crystal; symmetry; functional; remark; mixing energy relative to AlAs and AlP in the F-43m structure [meV atom⁻¹]
Al2AsP; P-4m2; r2SCAN+D3(BJ); doubtful: it includes the strain energy of another functional's geometry; 6.658
Al4As3P; P-43m; RPBE; doubtful: it includes the strain energy of another functional's geometry; 5.993
Al4AsP3; P-43m; rev-vdW-DF2; -; 6.498